r2SCAN meta-GGA run on amorphous InGaZnO4, O atom (bonded to 2 Ga and 1 Zn; 2.88 Å from the defect) at an O vacancy (charge 0; the missing O was bonded to 2 Ga and 1 Zn; nearest metals Ga at 2.3 Å, Zn at 2.7 Å, Ga at 3.1 Å, Ga at 3.2 Å and Zn at 3.5 Å) (remark: such values missed their lab check; a learned potential made the glass; includes a lasting rearrangement of the glass) finished: quadrupole coupling C_Q of ¹⁷O = 5.45 MHz, field-gradient asymmetry η = 0.55
r2SCAN meta-GGA run on amorphous phase of In-Ga-Zn-O with 3:1:2 cation stoichiometry, O atom (neighbours Zn at 2.04 Å (which has 4 O), In at 2.07 Å (6 O), In at 2.24 Å (5 O), In at 2.29 Å (5 O); 2.71 Å from the defect) at an O vacancy (charge 0; the missing O was bonded to 3 In; nearest metals In at 1.3 Å, In at 1.9 Å, In at 2.6 Å, In at 3.6 Å and Zn at 3.8 Å) (remark: such values missed their lab check; a learned potential made the glass) finished: quadrupole coupling C_Q of ¹⁷O = -2.52 MHz, field-gradient asymmetry η = 0.55